Simulation summary

AlBiGaSb [R3m], temperature: 300, grain: 50
functional: Boltzmann equation in PET-MAD (on a structure that the potential relaxed and DFT didn't)
orientationally averaged κph at T = 300 K from the BTE with MLIP force constants: 19.80 W/(m K)
lattice thermal conductivity along the most conductive direction at 300 K from the Boltzmann transport equation with a machine-learned potential: 21.20 W/(m K)
phonon thermal conductivity κph in the direction where it is lowest, from the Boltzmann equation with an ML potential at 300 K: 17.1 W/(m K)
κL,max/κL,min at 300 K (MLIP, BTE): 1.24
MLIP-BTE average κ_lat at 300 K with no isotope scattering: 20.00 W/(m K)
mean relative phonon linewidth at 300 K (BTE, machine-learning potential): 0.4 %

KO₂Rh [R-3m], temperature: 300, grain: 20
functional: Boltzmann equation in PET-MAD, on a structure that the potential relaxed and DFT didn't
orientationally averaged κph at T = 300 K from the BTE with MLIP force constants: 35.61 W/(m K)
lattice thermal conductivity along the most conductive direction at 300 K from the Boltzmann transport equation with a machine-learned potential: 46.52 W/(m K)
phonon thermal conductivity κph in the direction where it is lowest, from the Boltzmann equation with an ML potential at 300 K: 13.8 W/(m K)
κL,max/κL,min at 300 K (MLIP, BTE): 3.37
MLIP-BTE average κ_lat at 300 K with no isotope scattering: 37.03 W/(m K)
mean relative phonon linewidth at 300 K (BTE, machine-learning potential): 0.5 %

β-Cd₃O₆Te, temperature: 300
functional: Boltzmann equation in PET-MAD, on a structure that the potential relaxed and DFT didn't
orientationally averaged κph at T = 300 K from the BTE with MLIP force constants: 4.56 W/(m K)
lattice thermal conductivity along the most conductive direction at 300 K from the Boltzmann transport equation with a machine-learned potential: 4.88 W/(m K)
phonon thermal conductivity κph in the direction where it is lowest, from the Boltzmann equation with an ML potential at 300 K: 3.91 W/(m K)
κL,max/κL,min at 300 K (MLIP, BTE): 1.25
MLIP-BTE average κ_lat at 300 K with no isotope scattering: 4.58 W/(m K)
mean relative phonon linewidth at 300 K (BTE, machine-learning potential): 3.4 %

half-Heusler GePtTi [F-43m], temperature: 300
functional: Boltzmann equation in PET-OMat (on a structure that the potential relaxed and DFT didn't)
orientationally averaged κph at T = 300 K from the BTE with MLIP force constants: 21.40 W/(m K)
lattice thermal conductivity along the most conductive direction at 300 K from the Boltzmann transport equation with a machine-learned potential: 21.40 W/(m K)
phonon thermal conductivity κph in the direction where it is lowest, from the Boltzmann equation with an ML potential at 300 K: 21.4 W/(m K)
κL,max/κL,min at 300 K (MLIP, BTE): 1.00
MLIP-BTE average κ_lat at 300 K with no isotope scattering: 22.10 W/(m K)
mean relative phonon linewidth at 300 K (BTE, machine-learning potential): 0.5 %

Bi₂STe₂ [R3m], temperature: 300
functional: Boltzmann equation in PET-MAD (on a structure that the potential relaxed and DFT didn't)
orientationally averaged κph at T = 300 K from the BTE with MLIP force constants: 1.20 W/(m K)
lattice thermal conductivity along the most conductive direction at 300 K from the Boltzmann transport equation with a machine-learned potential: 1.60 W/(m K)
phonon thermal conductivity κph in the direction where it is lowest, from the Boltzmann equation with an ML potential at 300 K: 0.50 W/(m K)
κL,max/κL,min at 300 K (MLIP, BTE): 3.56
MLIP-BTE average κ_lat at 300 K with no isotope scattering: 1.20 W/(m K)
mean relative phonon linewidth at 300 K (BTE, machine-learning potential): 4.2 %

BeO₄Rh₂ [Fd-3m], temperature: 300
functional: Boltzmann equation in PET-MAD, on a structure that the potential relaxed and DFT didn't
orientationally averaged κph at T = 300 K from the BTE with MLIP force constants: 28.35 W/(m K)
lattice thermal conductivity along the most conductive direction at 300 K from the Boltzmann transport equation with a machine-learned potential: 28.35 W/(m K)
phonon thermal conductivity κph in the direction where it is lowest, from the Boltzmann equation with an ML potential at 300 K: 28.35 W/(m K)
κL,max/κL,min at 300 K (MLIP, BTE): 1.00
MLIP-BTE average κ_lat at 300 K with no isotope scattering: 28.40 W/(m K)
mean relative phonon linewidth at 300 K (BTE, machine-learning potential): 0.7 %

HfO₄Ti [P2/c], temperature: 300
functional: Boltzmann equation in PET-MAD, on a structure that the potential relaxed and DFT didn't
orientationally averaged κph at T = 300 K from the BTE with MLIP force constants: 4.53 W/(m K)
lattice thermal conductivity along the most conductive direction at 300 K from the Boltzmann transport equation with a machine-learned potential: 5.58 W/(m K)
phonon thermal conductivity κph in the direction where it is lowest, from the Boltzmann equation with an ML potential at 300 K: 3.40 W/(m K)
κL,max/κL,min at 300 K (MLIP, BTE): 1.64
MLIP-BTE average κ_lat at 300 K with no isotope scattering: 4.54 W/(m K)
mean relative phonon linewidth at 300 K (BTE, machine-learning potential): 3.0 %

Cu3NbSe3S [R3m], temperature: 300
functional: Boltzmann equation in PET-OMAD (on a structure that the potential relaxed and DFT didn't)
orientationally averaged κph at T = 300 K from the BTE with MLIP force constants: 5.34 W/(m K)

Er₇Pb₃Te₁₄Tl [R3], temperature: 300
functional: Boltzmann equation in PET-OMat, on a structure that the potential relaxed and DFT didn't
orientationally averaged κph at T = 300 K from the BTE with MLIP force constants: 0.56 W/(m K)
lattice thermal conductivity along the most conductive direction at 300 K from the Boltzmann transport equation with a machine-learned potential: 0.61 W/(m K)
phonon thermal conductivity κph in the direction where it is lowest, from the Boltzmann equation with an ML potential at 300 K: 0.47 W/(m K)
κL,max/κL,min at 300 K (MLIP, BTE): 1.32
MLIP-BTE average κ_lat at 300 K with no isotope scattering: 0.57 W/(m K)
mean relative phonon linewidth at 300 K (BTE, machine-learning potential): 3.4 %

columbite O₂Ti, temperature: 300
functional: Boltzmann equation in PET-MAD, on a structure that the potential relaxed and DFT didn't
orientationally averaged κph at T = 300 K from the BTE with MLIP force constants: 6.22 W/(m K)
lattice thermal conductivity along the most conductive direction at 300 K from the Boltzmann transport equation with a machine-learned potential: 7.38 W/(m K)
phonon thermal conductivity κph in the direction where it is lowest, from the Boltzmann equation with an ML potential at 300 K: 4.27 W/(m K)
κL,max/κL,min at 300 K (MLIP, BTE): 1.73
MLIP-BTE average κ_lat at 300 K with no isotope scattering: 6.24 W/(m K)
mean relative phonon linewidth at 300 K (BTE, machine-learning potential): 3.5 %
lab value: O2Ti (phase not stated): thermal conductivity = 8.48 W/(m K) (polycrystal, 300 K)

BaCdCs₂Sb₂ [Pmc2₁], temperature: 300
functional: Boltzmann equation in PET-OMAD, on a structure that the potential relaxed and DFT didn't
orientationally averaged κph at T = 300 K from the BTE with MLIP force constants: 0.45 W/(m K)
lattice thermal conductivity along the most conductive direction at 300 K from the Boltzmann transport equation with a machine-learned potential: 0.59 W/(m K)
phonon thermal conductivity κph in the direction where it is lowest, from the Boltzmann equation with an ML potential at 300 K: 0.28 W/(m K)
κL,max/κL,min at 300 K (MLIP, BTE): 2.07
MLIP-BTE average κ_lat at 300 K with no isotope scattering: 0.45 W/(m K)
mean relative phonon linewidth at 300 K (BTE, machine-learning potential): 4.4 %

AuMgS₃Sc [R3m], temperature: 300
functional: Boltzmann equation in PET-MAD (on a structure that the potential relaxed and DFT didn't)
orientationally averaged κph at T = 300 K from the BTE with MLIP force constants: 3.10 W/(m K)
lattice thermal conductivity along the most conductive direction at 300 K from the Boltzmann transport equation with a machine-learned potential: 3.20 W/(m K)
phonon thermal conductivity κph in the direction where it is lowest, from the Boltzmann equation with an ML potential at 300 K: 3.00 W/(m K)
κL,max/κL,min at 300 K (MLIP, BTE): 1.05
MLIP-BTE average κ_lat at 300 K with no isotope scattering: 3.10 W/(m K)
mean relative phonon linewidth at 300 K (BTE, machine-learning potential): 2.9 %

Na₂Nb₂S₃Te [P3m1], temperature: 300
functional: Boltzmann equation in PET-MAD, on a structure that the potential relaxed and DFT didn't
orientationally averaged κph at T = 300 K from the BTE with MLIP force constants: 8.13 W/(m K)
lattice thermal conductivity along the most conductive direction at 300 K from the Boltzmann transport equation with a machine-learned potential: 11.41 W/(m K)
phonon thermal conductivity κph in the direction where it is lowest, from the Boltzmann equation with an ML potential at 300 K: 1.58 W/(m K)
κL,max/κL,min at 300 K (MLIP, BTE): 7.23
MLIP-BTE average κ_lat at 300 K with no isotope scattering: 8.25 W/(m K)
mean relative phonon linewidth at 300 K (BTE, machine-learning potential): 1.0 %

ILaO [P4/nmm], temperature: 300
functional: Boltzmann equation in PET-MAD (on a structure that the potential relaxed and DFT didn't)
orientationally averaged κph at T = 300 K from the BTE with MLIP force constants: 3.90 W/(m K)
lattice thermal conductivity along the most conductive direction at 300 K from the Boltzmann transport equation with a machine-learned potential: 5.50 W/(m K)
phonon thermal conductivity κph in the direction where it is lowest, from the Boltzmann equation with an ML potential at 300 K: 0.70 W/(m K)
κL,max/κL,min at 300 K (MLIP, BTE): 8.39
MLIP-BTE average κ_lat at 300 K with no isotope scattering: 3.90 W/(m K)
mean relative phonon linewidth at 300 K (BTE, machine-learning potential): 1.9 %

NaS [P2₁/c], temperature: 300
functional: Boltzmann equation in PET-MAD (on a structure that the potential relaxed and DFT didn't)
orientationally averaged κph at T = 300 K from the BTE with MLIP force constants: 1.60 W/(m K)
lattice thermal conductivity along the most conductive direction at 300 K from the Boltzmann transport equation with a machine-learned potential: 1.80 W/(m K)
phonon thermal conductivity κph in the direction where it is lowest, from the Boltzmann equation with an ML potential at 300 K: 1.20 W/(m K)
κL,max/κL,min at 300 K (MLIP, BTE): 1.50
MLIP-BTE average κ_lat at 300 K with no isotope scattering: 1.60 W/(m K)
mean relative phonon linewidth at 300 K (BTE, machine-learning potential): 5.3 %

scheelite-type LuVO4 [I41/a], temperature: 300
functional: Boltzmann equation in PET-MAD, on a structure that the potential relaxed and DFT didn't
orientationally averaged κph at T = 300 K from the BTE with MLIP force constants: 5.48 W/(m K)
lattice thermal conductivity along the most conductive direction at 300 K from the Boltzmann transport equation with a machine-learned potential: 6.11 W/(m K)
phonon thermal conductivity κph in the direction where it is lowest, from the Boltzmann equation with an ML potential at 300 K: 4.23 W/(m K)
κL,max/κL,min at 300 K (MLIP, BTE): 1.44
MLIP-BTE average κ_lat at 300 K with no isotope scattering: 5.48 W/(m K)
mean relative phonon linewidth at 300 K (BTE, machine-learning potential): 2.1 %
lab value: LuVO4 (zircon type, I41/amd): thermal conductivity = 9.77 W/(m K) (along c)